DFT results

DFT (r2SCAN) run on Li7Sn2 (space group Cmmm), +1% uniaxial strain along [010] finished: longest center-to-vertex distance in the Sn coordination polyhedron = 3.447 Å
PBE+D3(BJ) run on TiSnS2Se2 (space group P2/m), -3% biaxial strain in the (100) plane finished: longest center-to-vertex distance in the Sn coordination polyhedron = 2.693 Å, out-of-plane strain ε⊥ for the (100) orientation = 3.603 %
DFT (PBE) run on Ag11CuSn4 (space group Amm2), +2.4% biaxial strain in the (001) plane finished: longest center-to-vertex distance in the Sn coordination polyhedron = 3.122 Å, out-of-plane strain ε⊥ for the (001) orientation = -3.038 %
DFT (r2SCAN) run on SnSi5C6 (space group C2, monoclinic), at a pressure of 20 GPa finished: longest center-to-vertex distance in the Sn coordination polyhedron = 2.077 Å, dilatation ΔV/V = -7.826 %
DFT (PBE) run on AuSn8Sb (space group C222), +4.5% biaxial strain in the (100) plane finished: longest center-to-vertex distance in the Sn coordination polyhedron = 3.454 Å, out-of-plane strain ε⊥ for the (100) orientation = -4.554 %
DFT (PBE) run on CuSnZn2O4 (space group C2/m, monoclinic), (001) plane strained biaxially by -0.75% finished: longest center-to-vertex distance in the Sn coordination polyhedron = 2.130 Å, out-of-plane strain ε⊥ for the (001) orientation = 0.559 %
DFT (PBEsol) run on Ag4PdNiSn2 (space group Pm), +1% biaxial strain in the (001) plane finished: longest center-to-vertex distance in the Sn coordination polyhedron = 2.995 Å, out-of-plane strain ε⊥ for the (001) orientation = -1.356 %
DFT (r2SCAN) run on Sn3SeTe2 (space group C2/m, monoclinic), +1.6% axial strain in the [010] direction finished: longest center-to-vertex distance in the Sn coordination polyhedron = 3.223 Å, average strain perpendicular to the loading direction = -0.463 %
DFT (r2SCAN) run on Sn2CSi5 (space group Cmm2, orthorhombic), -1.5% axial strain in the [010] direction finished: longest center-to-vertex distance in the Sn coordination polyhedron = 2.543 Å, average strain perpendicular to the loading direction = 0.357 %
DFT (PBEsol) run on Sn4S5Se3 (space group Cm, monoclinic), (001) plane strained biaxially by -1% finished: longest center-to-vertex distance in the Sn coordination polyhedron = 2.700 Å, out-of-plane strain ε⊥ for the (001) orientation = 0.442 %
rev-vdW-DF2 run on Sn2PI (space group Pmc2_1, orthorhombic), (100) plane strained biaxially by -0.75% finished: longest center-to-vertex distance in the Sn coordination polyhedron = 2.678 Å, out-of-plane strain ε⊥ for the (100) orientation = 0.581 %
rev-vdW-DF2 run on MgSn2GeO4 (space group Cm), at 2 GPa finished: longest center-to-vertex distance in the Sn coordination polyhedron = 2.353 Å, dilatation ΔV/V = -5.035 %
DFT (PBEsol) run on Ni3Sn2Bi2 (space group C2/m), +1.5% biaxial strain in the (001) plane finished: longest center-to-vertex distance in the Sn coordination polyhedron = 2.765 Å, out-of-plane strain ε⊥ for the (001) orientation = -1.468 %
DFT (PBE) run on Ga2Al2SnO8 (space group C2/m), +2% uniaxial strain along [001] finished: longest center-to-vertex distance in the Sn coordination polyhedron = 2.098 Å, average strain perpendicular to the loading direction = -0.677 %
DFT (PBE) run on SnSi4 (space group Cm, monoclinic), (010) plane strained biaxially by -1% finished: longest center-to-vertex distance in the Sn coordination polyhedron = 2.600 Å, out-of-plane strain ε⊥ for the (010) orientation = 0.519 %
DFT (PBEsol) run on SnSi2Ge3 (space group Imm2), -2.4% biaxial strain in the (001) plane finished: longest center-to-vertex distance in the Sn coordination polyhedron = 2.616 Å, out-of-plane strain ε⊥ for the (001) orientation = 1.907 %
DFT (PBEsol) run on SnGeO4 (space group Cmmm, orthorhombic), (001) plane strained biaxially by +1% finished: longest center-to-vertex distance in the Sn coordination polyhedron = 2.100 Å, out-of-plane strain ε⊥ for the (001) orientation = -0.665 %
DFT (PBE) run on AgCu3Ni2Sn2 (space group Amm2, orthorhombic) finished: longest center-to-vertex distance in the Sn coordination polyhedron = 2.867 Å
DFT (PBEsol) run on TiSnSe4 (space group Imma), -0.75% biaxial strain in the (001) plane finished: longest center-to-vertex distance in the Sn coordination polyhedron = 2.757 Å, out-of-plane strain ε⊥ for the (001) orientation = 0.625 %
DFT (PBE) run on SnGe7 (space group Pmm2, orthorhombic), (001) plane strained biaxially by +0.8% finished: longest center-to-vertex distance in the Sn coordination polyhedron = 2.811 Å, out-of-plane strain ε⊥ for the (001) orientation = -0.386 %
DFT (r2SCAN) run on SnGe3Si2N8 (space group Pm, monoclinic), (001) plane strained biaxially by +2.4% finished: longest center-to-vertex distance in the Sn coordination polyhedron = 2.005 Å, out-of-plane strain ε⊥ for the (001) orientation = -1.845 %
PBE+D3(BJ) run on Sn2S3Se (space group Cm, monoclinic), (100) plane strained biaxially by +2.4% finished: longest center-to-vertex distance in the Sn coordination polyhedron = 2.731 Å, out-of-plane strain ε⊥ for the (100) orientation = -2.189 %
rev-vdW-DF2 run on Sn2Ge2SeSTe2 (space group Pm, monoclinic), (001) plane strained biaxially by -1.5% finished: longest center-to-vertex distance in the Sn coordination polyhedron = 2.938 Å, out-of-plane strain ε⊥ for the (001) orientation = 0.710 %
DFT (r2SCAN) run on Na4SnO3 (space group Cc, monoclinic), (100) plane strained biaxially by -1.6% finished: longest center-to-vertex distance in the Sn coordination polyhedron = 2.035 Å, out-of-plane strain ε⊥ for the (100) orientation = 1.007 %
r2SCAN+D3(BJ) run on CdSn2ZnO4 (space group Pmm2, orthorhombic), at a pressure of 6 GPa finished: longest center-to-vertex distance in the Sn coordination polyhedron = 2.158 Å, dilatation ΔV/V = -13.37 %
DFT (PBE) run on η-AuSn4 (space group Ccce, orthorhombic), (100) plane strained biaxially by -2.4% finished: longest center-to-vertex distance in the Sn coordination polyhedron = 3.070 Å, out-of-plane strain ε⊥ for the (100) orientation = 2.433 %
DFT (PBEsol) run on PtSn3P2 (space group P1, triclinic), (001) plane strained biaxially by -0.8% finished: longest center-to-vertex distance in the Sn coordination polyhedron = 2.818 Å, out-of-plane strain ε⊥ for the (001) orientation = 0.806 %
DFT (PBE) run on HfSnO4 (space group Cmmm), +1.6% biaxial strain in the (100) plane finished: longest center-to-vertex distance in the Sn coordination polyhedron = 2.134 Å, out-of-plane strain ε⊥ for the (100) orientation = -0.668 %
DFT (PBE) run on Sn2SSe (space group Pmm2, orthorhombic) finished: longest center-to-vertex distance in the Sn coordination polyhedron = 3.241 Å
PBE+D3(BJ) run on SnO (space group Cmc21), at 1 GPa finished: longest center-to-vertex distance in the Sn coordination polyhedron = 2.417 Å, dilatation ΔV/V = -3.318 %
DFT (PBEsol) run on Sn5Si6 (space group C2/c, monoclinic), at a pressure of 2 GPa finished: longest center-to-vertex distance in the Sn coordination polyhedron = 3.265 Å, dilatation ΔV/V = -2.921 %
DFT (r2SCAN) run on SnSi3Ge4 (space group Pmm2) finished: longest center-to-vertex distance in the Sn coordination polyhedron = 2.614 Å